Calculated properties

With DFT-r2SCAN, we obtain for Ba2SrO3 (space group Fddd) an energy separation ΔE to the next valence band of 0.00 eV.

With r2SCAN+U, we obtain for PbFeZr(PO₄)₃ (space group R3c) a per-atom electron population of the occupied Zr(4d) states of 1.7, a band center ε_4d − E_VBM of occupied Zr states of -4.14 eV, a per-atom electron population of the occupied P(3p) states of 1.0, a band center ε_3p − E_VBM of occupied P states of -5.09 eV, a per-atom electron population of the occupied O(2p) states of 5.0 and a band center ε_2p − E_VBM of occupied O states of -2.85 eV.

Calculations on NaGdOSe (space group I-4m2) with DFT-r2SCAN yield an average volume per atom of 21.3 Å³/atom.

Calculations on Mn₂ZrF₈ (space group I4̄) with r2SCAN+U yield a formation enthalpy of -3.47 eV per atom.